Simulation summary

- a-HfO2, reaction Hf-O + HCl → Hf-Cl + H-O of one molecule with one Hf-O bond, at one 2.12 Å bond picked as typical, with the attacked Hf bonded to 6 O, and the leaving O to 4 Hf at angles of 89°, 102° and 137° to the bond: r²SCAN on r²SCAN+rVV10 geometries (remark: the same calculation in r2SCAN+rVV10 missed its lab check on reaction energies; a learned potential made the glass; other bonds change too; the search is unsure in glasses with a metal; the molecule falls apart with no barrier) overall reaction energy from the free gas molecule and guest-free glass to the product (negative if downhill) 2.05 eV